Computed values

We ran r²SCAN+rVV10 on the reaction Hf(NMe2)4 → C8H23HfN4* + H* (by C-H scission; Hf(NMe2)4 = tetrakis(dimethylamido)hafnium) at a full inhibitor layer of pivalic acid (bound by tBuCOOH → C5H9O2* + ½ H2; 3.8 per nm²) on bare (0001) face of ruthenium (supercell area of 1.57 nm²) and found that its transition-state C–H distance (reacting atoms) is 1.79 Å, its transition-state H–Ru distance (reacting atoms) is 1.81 Å and its transition-state C–Ru distance (reacting atoms) is 3.14 Å.